Simulation summary

r2SCAN+D4 run on monoclinic ordered AlAs0.5Sb0.5 in Pm, Si-on-Al substitution (site 1 of 6), 1 of 12 replaced (remark: doubtful: it includes the strain energy of another functional's geometry) finished: substitution energy = 1.79 eV
r²SCAN run on tetragonal Pt2PdNi6 in P42/mnm, Zn-on-Pd substitution, 1 of 4 replaced finished: substitution energy = -0.65 eV
LDA run on antiperovskite Y3AlC, Hg-on-Al substitution, 1 of 8 replaced (remark: doubtful: it includes the strain energy of another functional's geometry) finished: substitution energy = -0.06 eV
MACE-MPA-0 (machine-learned potential) run on monoclinic FePt5 in C2/m, Co-on-Pt substitution (site 2 of 3), 1 of 40 replaced finished: substitution energy = 0.07 eV
HSE06 run on Ti3TaIn2C2 in P3m1, Zr substituting for Ta, 1 in 4 (remark: doubtful: it includes the strain energy of another functional's geometry) finished: substitution energy = -0.20 eV
HSE06 run on monoclinic RaBiO2I in C2/c, N-on-O substitution, 1 of 12 replaced finished: substitution energy = 5.02 eV
r2SCAN+SOC run on Heusler TiCu2Al, Ag-on-Al substitution, 1 of 8 replaced (remark: doubtful: it includes the strain energy of another functional's geometry) finished: substitution energy = 1.12 eV
r²SCAN run on tetragonal TiNb2 in I4/mmm, Ta-on-Ti substitution, 1 of 9 replaced finished: substitution energy = -0.13 eV
PBEsol run on monoclinic AgSn2As3 in Cc, S-on-As substitution (site 1 of 3), 1 of 18 replaced finished: substitution energy = -0.02 eV
PET-MAD-S 1.6 (machine-learned potential) run on tetragonal ScNi2Cu4 in I4/mmm, Ta-on-Sc substitution, 1 of 4 replaced finished: substitution energy = 1.86 eV
r²SCAN run on trigonal La3Pt2CuIn3 in P31m, Gd-on-La substitution, 1 of 9 replaced finished: substitution energy = 0.13 eV
r²SCAN run on monoclinic Ge7S2Te5 in Cm, Bi-on-Te substitution (site 3 of 5), 1 of 15 replaced finished: substitution energy = 1.01 eV